a free-standing (111) film of 5 cation layers cut from rhombohedral (R3) HfO2, indexed on a 5.1 × 5.1 × 5.1 Å cell, with 1 × (OH⁻ added on the positive face and H⁺ added on the negative face) per 44 Å² cell, faces named by its polarization as cut
functional: PBEsol on r²SCAN+rVV10 geometries
remark: not checked against measurements; the film left that phase as it relaxed, and what it became depends on the search; rough, as the bare film leaves this phase
H₂O uptake energy of the bare film, normalised to the number of charge pairs placed on its faces (negative if favourable): -2.244 eV

freestanding (011)-oriented ZrO₂ thin film 8 cation layers thick, cut from the ferroelectric orthorhombic Pca2_1 phase, polar axis c, 1×2 cell, with 1 × (OH⁻ added on the positive face and H⁺ added on the negative face) per 76 Å² cell
functional: PBEsol on r²SCAN+rVV10 geometries
remark: not checked against measurements; includes the effect of the field from its faces' net charge; rough, as the bare film leaves this phase
H₂O uptake energy of the bare film, normalised to the number of charge pairs placed on its faces (negative if favourable): 0.666 eV